Simulation summary

According to DFT-r2SCAN, Al3GaN4 in I-42m has a volume of 11 Å³ per atom.